vacant O site near the interface of orthorhombic-phase Hf0.5Zr0.5O2(100) on amorphous SiO2, 0.3 Å into the orthorhombic Hf0.5Zr0.5O2 from interface 1, at a site bonded to 1 Hf + 1 Si + 1 Zr by r²SCAN (remark: one site in one model; a metastable level in HSE06; the same calculation in HSE06 missed its lab check) -> position of the +2/+1 level above the valence-band top of orthorhombic Hf0.5Zr0.5O2 3.77 eV, position of the +1/0 level above the valence-band top of orthorhombic Hf0.5Zr0.5O2 2.31 eV